Computed values

According to ωB97M-V//r2SCAN+rVV10, the reaction O-H* + Hf(NMe2)4 → O-Hf(NMe2)3* + HNMe2 (Hf(NMe2)4 = tetrakis(dimethylamido)hafnium) at a full inhibitor layer of bis(dimethylamino)dimethylsilane (bound by SiMe2(NMe2)2 + H* → SiC4H12N* + C2H7N; 1.8 per nm²), less one molecule per cell, on a-Al$_2$O$_3$ (7.2 OH/nm²) (supercell area of 1.11 nm²) (remark: not checked against measurements; one patch of a glass that a learned potential made; the slab has a lower form) has an E$_{TS}$ − E(separated reactants) of -1.58 eV. At the harmonic transition-state theory on RPBE//rev-vdW-DF2 level, hydrogen abstraction from N$_2$H$_4$* by hfac* yielding NH$_2$NH* and Hhfac* on the (111) face of copper (Hhfac: hexafluoroacetylacetone (enol), hfac: hexafluoroacetylacetonate) shows a log10(k$_{rev}$/s⁻¹) at 300 °C, per site at unit coverages of 10.4. At the RPBE//r2SCAN+rVV10 level, the reaction Ga* + 3 F* + 3 Sn(acac)2(g) → Ga vacancy + Ga(acac)3(g) + 3 SnF(acac)(g) at a top Ga atom (originally bonded to 5 F) on 5-coordinated surface site of GaF$_3$ (01$\bar{1}$2) (cell area 2.01 nm²) (remark: r2SCAN+rVV10 missed its lab check on which materials etch) shows an overall reaction energy per atom removed of 0.42 eV. According to DFT-r2SCAN, an O atom (bonded to 1 Ga and 2 Zn; 3.26 Å from the defect) at an O vacancy (charge 0; the missing O was bonded to 1 Ga and 2 Zn; nearest metals Ga at 1.6 Å, Zn at 1.6 Å, Zn at 1.7 Å, Zn at 3.2 Å and Ga at 3.3 Å) in amorphous Ga-Zn oxide (Ga:Zn = 1:5) (remark: such values missed their lab check; a learned potential made the glass; the sign means little, as η is near 1) has a C_Q(¹⁷O) of 4.76 MHz and an electric-field-gradient (EFG) asymmetry η of 0.95. According to rev-vdW-DF2, one Ru atom replacing one Si atom 1.9 Å under the Si-terminated (10$\bar{1}$2) face of TaSi$_2$ (remark: this method missed its lab check on pure metals) has a formation energy of substitutional Ru on the Si site (referenced to the elemental solids) of 1.13 eV and a segregation energy relative to the equivalent site 4.2 Å below the surface (negative if this site is favored) of -0.54 eV. At the DD-RSH-CAM level, Bi on Si's site in Si2ON2 in Cmc21 (remark: a further charge may be stable; this method missed its lab check) shows a q$_{max}$ (stable charge states) of 1 e. According to ωB97M-V/SMD//B3LYP-D4, the aqueous cleavage of the Si-N bond of Si(NH2)3-NHSiH3 (a cluster model of silicon nitride) by F⁻ with NH4⁺ (3 further explicit waters, etchant at 1 mol/L, its parts already together, associative path) (remark: this method missed its lab check; probably overstates the barrier, as another protonated group would leave first; ωB97M-V's Si-N barriers are far below those from measured etch rates) has a gas-phase electronic energy term in the Gibbs free energy barrier ΔG‡ at 25 °C of 113.3 kJ/mol, an implicit-solvent correction to the activation free energy at 25 °C of -41.6 kJ/mol, a zero-point correction to the Gibbs free energy barrier at 25 °C of -12.5 kJ/mol, a ΔH‡_thermal (25 °C, excl. ZPE) of -1.9 kJ/mol and an entropy term (-TΔS) of the free energy barrier at 25 °C of 4.0 kJ/mol. According to LAK on r2SCAN geometries, an O atom (bonded to 3 In; 2.98 Å from the defect) at interstitial H (charge -1; as H on metal; nearest metals Ga at 1.8 Å, In at 1.8 Å, In at 2.9 Å, Ga at 3.0 Å and Ga at 3.3 Å) in amorphous In-Ga oxide (In:Ga = 2:1) (remark: such values missed their lab check; a learned potential made the glass; usually not the lowest form at this charge; the sign means little, as η is near 1) has a C_Q(¹⁷O) of -2.46 MHz.